Simulation summary

Crystal & System & Theory & Remark & E$_B$(Ta 4f7/2) − E$_B$(substrate Ta 4f7/2) [eV] \\
\hline
bare cubic TaN(100), distorted & surface Ta atom (bonded to 5 N, and to N of the adsorbate; 0.6 Å below the adsorbate-free surface's top heavy atom) beside intact adsorbed pyrrole, coverage 0.65 per nm² & PBEsol ΔSCF on r2SCAN+rVV10 geometries & its lab check passed, but had no case like this; the thin slab distorts; the surface is metastable, as it has a lower form; the slab is probably too thin, so it may be 0.4 eV off & -0.20 \\